Formula & Case & Functional & Remark & Solution energy (taking up bixbyite In2O3 and giving off monoclinic HfO2) [eV per In] & Vacuum-level step change abs(ΔE_vac(doped) − ΔE_vac(undoped)) [eV] \\
\hline
a free-standing (-111) film of 6 cation layers cut from monoclinic (P21/c) HfO2 & bare, doped with 2 In for Hf and 1 O vacancy per 44 Å² cell, dopants in the middle layers & PBEsol on r2SCAN+rVV10 geometries & not checked against measurements & 1.023 & 0.12 \\